First-principles data

gaseous SiMe3(NC4H8) (name: trimethyl(pyrrolidino)silane) was studied in G0W0@ωB97X-D3(BJ)//ωB97X-D3(BJ) (remark: not checked against measurements), where its ionisation energy of occupied level 16, counted from the highest, degenerate levels grouped equals 21.9 eV, its ionisation energy of occupied level 17, counted from the highest, degenerate levels grouped equals 22.7 eV, its ionisation energy of occupied level 18, counted from the highest, degenerate levels grouped equals 23.1 eV, its ionisation energy of occupied level 19, counted from the highest, degenerate levels grouped equals 23.9 eV and its ionisation energy of occupied level 20, counted from the highest, degenerate levels grouped equals 27.9 eV.

Within G0W0@ωB97X-D3(BJ)//ωB97X-D3(BJ), gaseous GePhCl3 (name: trichloro(phenyl)germane) (remark: not checked against measurements) is found to have an ionisation energy of occupied level 16, counted from the highest, degenerate levels grouped of 20.2 eV, an ionisation energy of occupied level 17, counted from the highest, degenerate levels grouped of 24.1 eV, an ionisation energy of occupied level 18, counted from the highest, degenerate levels grouped of 24.9 eV, an ionisation energy of occupied level 19, counted from the highest, degenerate levels grouped of 26.1 eV and an ionisation energy of occupied level 20, counted from the highest, degenerate levels grouped of 27.0 eV.